Calculated properties

* Al3Ni2 [P-3m1, #164], dissolved Ag, Δμi ≤ 0 and vacancy E_f ≥ 0 as the only bounds on the rich limits, no limits from other compounds: r²SCAN (remark: this method missed its lab check; this route is in doubt) equilibrium Ea for Ni-vacancy-assisted diffusion from the ground-state site, Ni-rich 5.82 eV, activation energy for Al-vacancy-mediated diffusion at equilibrium under Ni-rich conditions, referenced to the most stable site 2.95 eV, activation energy for Ni-vacancy-mediated diffusion at equilibrium under Al-rich conditions, referenced to the most stable site 3.25 eV, equilibrium Ea for Al-vacancy-assisted diffusion from the ground-state site, Al-rich 5.70 eV